At the rev-vdW-DF2 level, the transition state for diffusion of O into the Ni-terminated δ-Ni2Si(100) surface (axes b < a < c, the most weakly bound atom of an adsorbed layer of 5.7 O atoms/nm² (3 per cell), with the others left on the surface, between its most stable site up to 2.15 Å deep and that 2.15 to 4.3 Å deep) (remark: a whole plane shifted sideways, so it may depend on the slab's size) shows a frequency ν of the softer of the two O vibrations perpendicular to the diffusion path, host held fixed of 453 cm⁻¹ and a ν⊥(O) (higher of two modes perpendicular to the path, fixed host) of 628 cm⁻¹.
According to rev-vdW-DF2, the TS for O penetration into the Ni/Si-terminated NiSi(111) surface (axes b < a < c, 1.3 O atoms/nm², between its most stable site up to 2.15 Å deep and that 2.15 to 4.3 Å deep) (remark: rough, as the saddle is mainly a motion of other atoms; the saddle leads to a state with a displaced host atom) has a frequency ν of the softer of the two O vibrations perpendicular to the diffusion path, host held fixed of 393 cm⁻¹ and a ν⊥(O) (higher of two modes perpendicular to the path, fixed host) of 480 cm⁻¹.
At the rev-vdW-DF2 level, oxygen interstitial in the subsurface region of tetragonal MoSi₂(112) (Si-terminated) (1.2 O atoms/nm², most stable site 2.15 to 4.3 Å deep) shows a ν_min(O) (lowest of 3 modes, fixed host) of 416 cm⁻¹, an O vibrational frequency (second highest of three modes, frozen lattice) of 479 cm⁻¹ and a ν_max(O) (highest of 3 modes, fixed host) of 586 cm⁻¹.
According to rev-vdW-DF2, subsurface interstitial O under the Si-terminated tetragonal WSi2(112) surface (1.2 O atoms/nm², most stable site 2.15 to 4.3 Å deep) has a ν_min(O) (lowest of 3 modes, fixed host) of 441 cm⁻¹, an O vibrational frequency (second highest of three modes, frozen lattice) of 443 cm⁻¹ and a ν_max(O) (highest of 3 modes, fixed host) of 606 cm⁻¹.
According to rev-vdW-DF2, the transition state for diffusion of O into the ferromagnetic Ni(111) surface (2.1 O atoms/nm², between its most stable site up to 2.15 Å deep and that 2.15 to 4.3 Å deep) has a frequency ν of the softer of the two O vibrations perpendicular to the diffusion path, host held fixed of 686 cm⁻¹ and a ν⊥(O) (higher of two modes perpendicular to the path, fixed host) of 690 cm⁻¹.
According to rev-vdW-DF2, subsurface O_i in Pt(111) (2.1 O atoms/nm², most stable site 2.15 to 4.3 Å deep) has a ν_min(O) (lowest of 3 modes, fixed host) of 492 cm⁻¹, an O vibrational frequency (second highest of three modes, frozen lattice) of 515 cm⁻¹ and a ν_max(O) (highest of 3 modes, fixed host) of 517 cm⁻¹.
At the rev-vdW-DF2 level, subsurface O_i in Ru(101̄0) (1.4 O atoms/nm², most stable site up to 2.15 Å deep) shows a ν_min(O) (lowest of 3 modes, fixed host) of 474 cm⁻¹, an O vibrational frequency (second highest of three modes, frozen lattice) of 513 cm⁻¹ and a ν_max(O) (highest of 3 modes, fixed host) of 614 cm⁻¹.
According to rev-vdW-DF2, O/Cu(111) (the most weakly bound atom of an adsorbed layer of 15.8 O atoms/nm² (8 per cell), with the others left on the surface, most stable site) (remark: magnetic, but relaxed without spin; metastable, as a structure with a displaced host atom lies over 1 eV lower) has a ν_min(O) (lowest of 3 modes, fixed host) of 409 cm⁻¹, an O vibrational frequency (second highest of three modes, frozen lattice) of 414 cm⁻¹ and a ν_max(O) (highest of 3 modes, fixed host) of 421 cm⁻¹.
According to rev-vdW-DF2, subsurface O_i in Ir(111) (the most weakly bound atom of an adsorbed layer of 10.3 O atoms/nm² (6 per cell), with the others left on the surface, most stable site 2.15 to 4.3 Å deep) has a ν_min(O) (lowest of 3 modes, fixed host) of 623 cm⁻¹, an O vibrational frequency (second highest of three modes, frozen lattice) of 635 cm⁻¹ and a ν_max(O) (highest of 3 modes, fixed host) of 661 cm⁻¹.
At the rev-vdW-DF2 level, subsurface O_i in Rh(111) (the most weakly bound atom of an adsorbed layer of 5.3 O atoms/nm² (3 per cell), with the others left on the surface, most stable site 2.15 to 4.3 Å deep) shows a ν_min(O) (lowest of 3 modes, fixed host) of 566 cm⁻¹, an O vibrational frequency (second highest of three modes, frozen lattice) of 570 cm⁻¹ and a ν_max(O) (highest of 3 modes, fixed host) of 615 cm⁻¹.